Computed values

## 4H-CSi, pair made of an arsenic atom occupying a silicon lattice site and interstitial hydrogen, on the quasi-cubic site of Si, net spin 0 μB at charge +2 and 1 μB at charge +1, in a metastable form at charge +2
HISS results
remark: one charge is never the lowest (negative U); the pair isn't bound at some charges; such values missed their lab check
Franck–Condon shift dFC in charge state +2, from the geometry of charge state +1: 1.59 eV

## alpha-quartz SiO2 (P3221), C on O's site next to F on O's site, net spin 0 μB at charge +3 and 1 μB at charge +2
r²SCAN results
remark: one charge is never the lowest (negative U); the pair isn't bound at some charges; an unsure charge correction; such values missed their lab check
Franck–Condon shift dFC in charge state +3, from the geometry of charge state +2: 1.46 eV
Huang–Rhys factor for lattice relaxation after the charge-state change +2 → +3, evaluated in charge state +3: 25
effective mode energy in charge state +3, one-dimensional +3/+2 configuration coordinate: 51 meV
Franck–Condon shift dFC in charge state +2, from the geometry of charge state +3: 1.55 eV
Huang–Rhys factor for lattice relaxation after the charge-state change +3 → +2, evaluated in charge state +2: 26
effective mode energy in charge state +2, one-dimensional +3/+2 configuration coordinate: 52 meV

## α-Al2O3, vanadium atom occupying an aluminum lattice site, net spin 1 μB at charge +1 and 2 μB at charge 0
HSE results
remark: such values missed their lab check
Franck–Condon shift dFC in charge state +1, from the geometry of charge state 0: 1.19 eV
Huang–Rhys factor for lattice relaxation after the charge-state change 0 → +1, evaluated in charge state +1: 14
effective mode energy in charge state +1, one-dimensional +1/0 configuration coordinate: 77 meV
Franck–Condon shift dFC in charge state 0, from the geometry of charge state +1: 1.28 eV
Huang–Rhys factor for lattice relaxation after the charge-state change +1 → 0, evaluated in charge state 0: 15
effective mode energy in charge state 0, one-dimensional +1/0 configuration coordinate: 77 meV

## monoclinic O2Zr, iridium atom occupying a zirconium lattice site, net spin 1 μB at charge 0 and 0 μB at charge -1
DD-r2SCAN results
remark: such values missed their lab check
Franck–Condon shift dFC in charge state 0, from the geometry of charge state -1: 0.84 eV
Huang–Rhys factor for lattice relaxation after the charge-state change -1 → 0, evaluated in charge state 0: 15
effective mode energy in charge state 0, one-dimensional 0/-1 configuration coordinate: 47 meV
Franck–Condon shift dFC in charge state -1, from the geometry of charge state 0: 0.84 eV
Huang–Rhys factor for lattice relaxation after the charge-state change 0 → -1, evaluated in charge state -1: 16
effective mode energy in charge state -1, one-dimensional 0/-1 configuration coordinate: 45 meV

## 2H-AlN, pair made of a silicon atom occupying an aluminum lattice site and a nitrogen-site vacancy, net spin 0 μB at charge +2 and 1 μB at charge +1
HISS results
remark: the pair isn't bound at some charges; such values missed their lab check
Franck–Condon shift dFC in charge state +2, from the geometry of charge state +1: 0.97 eV
Huang–Rhys factor for lattice relaxation after the charge-state change +1 → +2, evaluated in charge state +2: 23
effective mode energy in charge state +2, one-dimensional +2/+1 configuration coordinate: 36 meV
Franck–Condon shift dFC in charge state +1, from the geometry of charge state +2: 1.02 eV
Huang–Rhys factor for lattice relaxation after the charge-state change +2 → +1, evaluated in charge state +1: 22
effective mode energy in charge state +1, one-dimensional +2/+1 configuration coordinate: 41 meV

## Si-I, pair made of zinc at a substitutional site and interstitial cobalt, net spin 0 μB at charge +1 and 1 μB at charge 0
DD-r2SCAN results
remark: may be a broken-symmetry spin state; the spin is unsure; from an extrapolated curve; such values missed their lab check
Franck–Condon shift dFC in charge state +1, from the geometry of charge state 0: 0.08 eV
Huang–Rhys factor for lattice relaxation after the charge-state change 0 → +1, evaluated in charge state +1: 4.2

## HfZrO4 (Pc), Fe on Hf's site, net spin 6 μB at charge 0 and 5 μB at charge -1
HISS results
remark: the same atoms are lower as another defect; the spin is unsure; such values missed their lab check
Franck–Condon shift dFC in charge state 0, from the geometry of charge state -1: 1.41 eV
Huang–Rhys factor for lattice relaxation after the charge-state change -1 → 0, evaluated in charge state 0: 40
effective mode energy in charge state 0, one-dimensional 0/-1 configuration coordinate: 31 meV
Franck–Condon shift dFC in charge state -1, from the geometry of charge state 0: 1.47 eV
Huang–Rhys factor for lattice relaxation after the charge-state change 0 → -1, evaluated in charge state -1: 40
effective mode energy in charge state -1, one-dimensional 0/-1 configuration coordinate: 33 meV

## monoclinic Ga2O3, osmium atom occupying a gallium lattice site, on the Ga site with 6 O neighbours at a mean 2.00 Å, net spin 3 μB at charge +2 and 2 μB at charge +1
DD-r2SCAN results
remark: such values missed their lab check
Franck–Condon shift dFC in charge state +2, from the geometry of charge state +1: 0.91 eV
Huang–Rhys factor for lattice relaxation after the charge-state change +1 → +2, evaluated in charge state +2: 17
effective mode energy in charge state +2, one-dimensional +2/+1 configuration coordinate: 48 meV
Franck–Condon shift dFC in charge state +1, from the geometry of charge state +2: 0.94 eV
Huang–Rhys factor for lattice relaxation after the charge-state change +2 → +1, evaluated in charge state +1: 17
effective mode energy in charge state +1, one-dimensional +2/+1 configuration coordinate: 48 meV

## rutile SnO2 (P42/mnm), Cr on Sn's site, net spin 2 μB at charge +2 and 1 μB at charge +1
DD-r2SCAN results
remark: the spin is unsure; such values missed their lab check
Franck–Condon shift dFC in charge state +2, from the geometry of charge state +1: 1.27 eV
Huang–Rhys factor for lattice relaxation after the charge-state change +1 → +2, evaluated in charge state +2: 41
effective mode energy in charge state +2, one-dimensional +2/+1 configuration coordinate: 27 meV
Franck–Condon shift dFC in charge state +1, from the geometry of charge state +2: 1.28 eV
Huang–Rhys factor for lattice relaxation after the charge-state change +2 → +1, evaluated in charge state +1: 40
effective mode energy in charge state +1, one-dimensional +2/+1 configuration coordinate: 27 meV

## HfO2 (Pca21), Sr on Hf's site, net spin 2 μB at charge +2 and 1 μB at charge +1, in a metastable form at charge +1
DD-r2SCAN results
remark: the same atoms are lower as another defect; from an extrapolated curve; such values missed their lab check
Franck–Condon shift dFC in charge state +2, from the geometry of charge state +1: 1.27 eV
Huang–Rhys factor for lattice relaxation after the charge-state change +1 → +2, evaluated in charge state +2: 38